Simulation summary

| crystal | symmetry | system | functional | density of electronic states g(E) within roughly 0.4 eV on either side of the Fermi level [states/eV per atom] |
|---|---|---|---|---|
| Zn9Ni2Au | P4/mmm, no. 123 | - | DFT-r2SCAN | 0.295 |
| PuPd2Si2 | I4/mmm | +0.8% biaxial strain in the (110) plane | DFT-HSE06 | 0.474 |